Computed values

GW (G0W0 from PBE) run on K2NaAsCl6 (Fm-3m, no. 225) finished: calculated lowest direct band-gap energy E_dir = 5.144 eV
PBE0@PBE run on In2GaP3 (Imm2, no. 44), [010], [001] shear strain component = +2.25% finished: calculated lowest direct band-gap energy E_dir = 2.218 eV
TPSS run on Ga2AlAs3 (P-4m2, no. 115), under biaxial strain of +1.5% in the (110) plane finished: calculated lowest direct band-gap energy E_dir = 0.788 eV
rSCAN run on antifluorite Li2Te (Fm-3m), +2.25% uniaxial strain along [001] finished: calculated lowest direct band-gap energy E_dir = 3.621 eV